Calculated properties

β-phase Si3N4(0001) covered by 6.0 OH and 6.0 NH per nm², reaction O-[C4H12NSi]* + Hf(NMe2)4 → O-Hf(NMe2)3* + [C4H12NSi]NMe2 (Hf(NMe2)4 = tetrakis(dimethylamido)hafnium) at a full inhibitor layer of bis(dimethylamino)dimethylsilane (bound by SiMe2(NMe2)2 + H* → SiC4H12N* + C2H7N; 2.0 per nm²), less one molecule per cell,, 1.50 nm² cell, gas at 10 Pa / transition-state theory on ωB97M-V//r²SCAN+rVV10 (remark: not checked against measurements; a structure isn't fully relaxed; an upper limit; from a constrained structure, not a true saddle; the final products' energy is unknown; the slab has a lower form; the true top may be higher; with estimated vibrations) / log10 of the net rate per site in s⁻¹ at 150 °C, ignoring competing reactions: -12.9 / log10 of the net rate per site in s⁻¹ at 250 °C, ignoring competing reactions: -11.3 / log10 of the net rate per site in s⁻¹ at 350 °C, ignoring competing reactions: -10.1
amorphous 4:1:1 indium-gallium-zinc oxide, O atom (of a hydroxyl; neighbours In at 2.12 Å (which has 6 O), Zn at 2.13 Å (5 O), In at 2.31 Å (6 O); H at 0.973 Å; 0.97 Å from the defect) at interstitial H (charge -1; as a hydroxyl; nearest metals In at 2.5 Å, Zn at 2.6 Å, In at 2.7 Å, In at 2.7 Å and In at 3.0 Å) / LAK ΔSCF on r²SCAN geometries (remark: a learned potential made the glass; it may ionize in a larger cell; metals trap two of the electrons, and in HSE06 such forms are almost never as stable as charge +1; without the cell's charged background, about 0.2 eV higher per unit of positive charge) / O 1s XPS binding energy shift vs. the mean over O atoms in the defect-free film: 0.98 eV
W(110) (clean surface), (tert-butylimido)tris(dimethylamido)tantalum adsorbed on a full inhibitor layer of aniline (bound by aniline → C6H6N* + ½ H2; 2.0 per nm²), 1.48 nm² cell / transition-state theory on r²SCAN+rVV10 (remark: not checked against measurements; with estimated vibrations) / Arrhenius activation energy of molecular desorption at 250 °C: 1.03 eV / lg(A/s⁻¹) for desorption of the undissociated molecule, T = 250 °C: 19.8 / common logarithm of k_des in s⁻¹ for the molecularly adsorbed species leaving intact at 150 °C: 7.5 / common logarithm of k_des in s⁻¹ for the molecularly adsorbed species leaving intact at 250 °C: 9.8 / common logarithm of k_des in s⁻¹ for the molecularly adsorbed species leaving intact at 350 °C: 11.4
Cu monomer on Rh(100) / DFT (PBEsol) (remark: the same calculation in r2SCAN+rVV10 missed its lab check on barriers) / minimum activation energy for surface diffusion by hopping: 0.675 eV
amorphous 4:2:3 indium-gallium-zinc oxide, O atom (bonded to 1 In, 1 Ga and 1 Zn at 1.80 to 2.06 Å), defect-free, quenched sample 6 / r²SCAN with semicore states (remark: such values missed their lab check; a learned potential made the glass) / oxygen-17 quadrupolar coupling C_Q: 4.69 MHz
Si-terminated PtSi(011) with one Pt atom 1.0 Å below the surface replaced by Ta, axes b < a < c / rev-vdW-DF2 / z(Ta) − z(top atoms of clean surface): -0.59 Å / Ta off-centering distance: 0.39 Å / minimum Ta–Si interatomic distance: 2.50 Å / minimum Ta–Pt interatomic distance: 2.84 Å / QTAIM charge of Ta: 0.96 e / maximum displacement of the host atoms: 0.19 Å
(41-54) twin-matrix interface in HCP ruthenium / DFT (r2SCAN) (remark: this method missed its lab check) / interfacial energy of the grain boundary: 2.171 J/m² / interfacial excess volume per unit area: 0.29 Å
W at the [1-10]-tilt Σ3 (111) symmetric grain boundary in bcc Mo, substituting for Mo, 2.91 solute atoms per nm² / PBEsol + Landauer transport (remark: the same calculation in r2SCAN missed its lab check on pure metals' clean boundaries; the solute hardly binds there; the solute's site lies off the boundary plane; may not be converged) / ΔγGB (specific resistance change from the clean GB): 0.013 fΩ m² / Sharvin-corrected specific resistance: 0.785 fΩ m² / mean reflection coefficient for electrons: 49.6 % / G/A (Landauer): 0.6312 ×10¹⁵ S/m²
amorphous 1:3:2 indium-gallium-zinc oxide, defect-free, quenched sample 7 / r²SCAN ΔSCF (remark: such values missed their lab check; a learned potential made the glass) / Δ(ΔBE) vs. crystalline In2O3 (mean O 1s BE minus mean In 3d BE): 0.24 eV / shift in the mean binding-energy separation (O 1s minus Ga 2p) with respect to crystalline β-Ga2O3: -0.15 eV / Δ(ΔBE) vs. crystalline ZnO (mean O 1s BE minus mean Zn 2p BE): -0.17 eV
monoclinic hafnium dioxide, substitutional Ba on the Hf site adjacent to substitutional C on the O site (Ba_Hf–C_O), charge +2, at a 3-fold site of O, C1 symmetry / DFT (r2SCAN) (remark: the structure may be metastable in r2SCAN) / average C–O bond length over 2 bonds to the defect C: 1.313 Å / net spin magnetic moment: 0 μB
Ge (Fd-3m) with Bi on 1.85% of the Ge sites (8.1×10²⁰ cm⁻³), periodic array of neutral dopants, at the undoped r2SCAN lattice, no spin-orbit coupling, conduction band edge taken at L / TASK on r²SCAN geometries (remark: the same calculation in HSE06 missed its lab check; the sampled k-points may miss some valleys) / Fermi energy referenced to the VBM: 1.165 eV / absorption-edge blueshift: 0.507 eV / electron optical effective mass: 0.176 m_e / unscreened Drude plasma energy: 2.52 eV
cubic LiPd2Sn in Fm-3m / r²SCAN with spin–orbit coupling (remark: not checked against measurements; the lattice has imaginary phonons at 295 K in one or more functionals) / SF, summed over both spins: 36.8 Å⁻² / ⟨vF⟩: 9.73 ×10⁵ m/s / DOS at EF: 0.374 states/(eV atom)
a 6-atom Cu cluster on Si(100)-(2×1), with one OH and one H on each dimer, and every OH on the same side of the row, lowest form found, unreacted with the surface / HSE06+D3(BJ)//r²SCAN+rVV10 (remark: the same calculation in r2SCAN+rVV10 missed its lab check; an atom lies within the surface; includes the cost of raising sunken adatoms to the surface; rests on an intact structure that is metastable against reacting with the surface) / Eb/n relative to isolated adatoms (positive = attractive): 0.63 eV
interstitial hydrogen in amorphous indium zinc oxide (In:Zn = 1:5), charge -1, with H bonded to Zn at 1.66 Å, Zn at 1.68 Å, and 2.60 Å from the nearest O / DFT (r2SCAN) (remark: a learned potential made the glass; this method's wavenumbers just missed their lab check) / largest harmonic wavenumber of the hydrogen vibrations: 1517 cm-1 / net atomic charge of H from Bader analysis: -0.41 e
gaseous Nb(NtBu)Br3, name: tribromo(tert-butylimido)niobium / binary-encounter-Bethe (BEB) theory on Hartree-Fock orbitals with an ωB97M-V threshold (remark: not checked against measurements; Hartree-Fock's electronic state may differ from DFT's) / electron-impact ionization rate constant (Maxwellian EEDF, Te = 2 eV): 6e-16 m³/s / electron-impact ionization rate constant (Maxwellian EEDF, Te = 3 eV): 5.3e-15 m³/s / electron-impact ionization rate constant (Maxwellian EEDF, Te = 5 eV): 3.6e-14 m³/s / electron-impact ionization rate constant (Maxwellian EEDF, Te = 10 eV): 1.9e-13 m³/s
gaseous Zr(CH2Ph)Cl3, name: (benzyl)trichlorozirconium / B2GP-PLYP-D3(BJ)//ωB97X-D3(BJ) (remark: not checked against measurements) / VIE: 8.56 eV / adiabatic IE with rearrangement upon ionization: 7.61 eV / EA_ad (rearranged anion structure): 1.24 eV / VDE (rearranged anion): 1.66 eV
substitutional defect Sn_Se in an unsupported 1T-PtSe2 sheet one monolayer thick / hybrid DFT (HSE06) (remark: a hybrid suits the metal reservoir poorly; not checked against measurements) / formation energy when neutral (from α-Sn and solid Se): 1.62 eV
gas-phase dissociative ionization e⁻ + AcOMe → CH3OC(O)CH2⁺ (rearranged) + H + 2 e⁻, parent molecule: methyl acetate / CCSD(T)//ωB97X-D3(BJ) / thermodynamic threshold (T = 0 K): 12.66 eV
amorphous organosilicate dielectric (SiCOH) averaging 0.33 methyl groups per silicon atom (simulated as Si30C10O55H30), reaction Si-CH3 + H2O → Si-OH + CH4 of one molecule with one Si-CH3 bond, at one 1.83 Å bond picked for a low product, with the attacked Si bonded to 3 O and 1 C, and the leaving C to 3 H and 1 Si at angles of 109°, 112° and 113° to the bond, with the molecule beside it, before it reacts / r²SCAN+rVV10 (remark: the glass is a bond-switching model) / d(Si–C) between the attacked and leaving atoms: 1.86 Å / Si(attacked)–O(molecule) distance: 2.42 Å / internuclear distance r from the transferred H to the O of the attacking molecule: 0.97 Å / distance between the leaving C and the transferred H: 2.86 Å
conversion of HBr and Ga(OH)2(SbH2)(H2O) to GaBr(OH)2(H2O) and SbH3 in an aqueous medium, undissociated molecules at 1 mol/L in pure water, no explicit solvent / r²SCAN-D4/SMD//B3LYP-D4 (remark: checked against only a few measurements) / free energy of reaction ΔGr (T = 25 °C): -71.7 kJ mol⁻¹
orthorhombic titanium disilicide in Fddd, substitutional Li on the Ti site (Li_Ti) / RPBE on r²SCAN geometries (remark: not checked against measurements) / E_sol(Li), μ_Li = E_bulk(Li), μ_Ti = E_bulk(Ti): 2.58 eV
Ir(CH2CHCH2)(CO)3_ad → Ir(CH2CHCH)(CO)3_ad + H_ad on IrSi (011) (Si-terminated, axes b < a < c) / harmonic transition-state theory on rev-vdW-DF2 (remark: this method missed its lab check on barriers) / base-10 logarithm of the forward reaction rate constant in s⁻¹ at 200 °C: -2.7 / base-10 logarithm of the forward reaction rate constant in s⁻¹ at 300 °C: 0.2 / base-10 logarithm of the forward reaction rate constant in s⁻¹ at 400 °C: 2.2 / log10 of the reverse rate coefficient in s⁻¹ per surface site at 300 °C, for unit coverages of the reacting species: 1.1 / log10 of the reaction probability per gas-surface collision at 300 °C: 0.0
amorphous Al3O3N network, one H2 molecule, at one cell's bottleneck, in a ring of 5 Al, 1 N and 4 O atoms, centred 1.87 Å from the nearest atom of the undisturbed glass, closest contact H to O 2.02 Å / r²SCAN on r²SCAN+rVV10 geometries (remark: not checked against measurements; a learned potential made the glass; bonds of the glass change; for the intact gas, which may also react with the glass) / permeation barrier (highest point on the lowest-barrier path through the glass, relative to the free gas): 1.82 eV / energy barrier for diffusion along the easiest path through the glass (highest point minus lowest-energy site): 1.11 eV
Cu(acac)2 adsorbed on Al-terminated θ-CuAl2(001) precovered with 1.1 acac per nm², 1.83 nm² cell, acac: acetylacetonate / RPBE//rev-vdW-DF2 (remark: the same calculation in rev-vdW-DF2 missed its lab check on clean surfaces; it may split as it lands) / adsorbate binding energy (negative = attractive): -1.91 eV